DFT results

According to r2SCAN+rVV10, a top La atom (originally bonded to 8 Cl) carrying 3 NH2 (the surface has 3 Cl fewer) on LaCl3 (10-10) (1.96 nm² cell) (remark: a state may be metastable) has a Bader charge of the La atom of 2.15 e, a total Bader charge of the ligands of -1.97 e, an outward displacement of the La atom of -0.08 Å, a length of the La atom's shortest bond to the surface of 2.95 Å and a number of the La atom's remaining bonds to the surface of 5.